First-principles data

GGA-PBEsol predicts that Cl substituting for O (next to 2 Ag) in Ba2AgO3 (Immm) (1 in 15) has a density of electronic states g(E) within roughly 0.4 eV on either side of the Fermi level of 0.089 states/eV per atom.
DFT-LDA gives the point defect Hf_Ta in 2H-TaS2 (x_Hf = 4.17%) (remark: doubtful: the cells may differ in a second way, such as a distortion that only some of them made, so their differences needn't come from the stated change) a density of electronic states g(E) within roughly 0.4 eV on either side of the Fermi level of 0.612 states/eV per atom.
rMS-RPBEl gives hexagonal Au2InSn3 (P-6m2) a density of electronic states g(E) within roughly 0.4 eV on either side of the Fermi level of 0.444 states/eV per atom.
DFT-LDA gives hexagonal Ta2N (P-31m) a density of electronic states g(E) within roughly 0.4 eV on either side of the Fermi level of 0.377 states/eV per atom.